Simulation summary

We ran HSE06 on the P–H complex (P_Si–H_i) in disilicon dinitride oxide [Cmc21, No. 36] (spin-1/2 center with charge +1 and roughly C1 symmetry) (remark: this charge is never the stable one) and found that its N↑ − N↓ summed over all H atoms is 0.86 electrons, its N↑ − N↓ summed over all N atoms is 0.09 electrons, its N↑ − N↓ summed over all O atoms is 0.05 electrons, its N↑ − N↓ summed over all P atoms is 0.00 electrons and its N↑ − N↓ summed over all Si atoms is 0.00 electrons. We ran r2SCAN on HSE06 geometries on the Sn–H complex (Sn_Si–H_i) in diamond cubic silicon (spin-1/2 defect with charge 0 in a roughly C_3v configuration) (remark: this charge is never the stable one; sensitive to the k-mesh) and found that its N↑ − N↓ summed over all H atoms is 0.07 electrons, its N↑ − N↓ summed over all Si atoms is 0.68 electrons and its N↑ − N↓ summed over all Sn atoms is 0.25 electrons.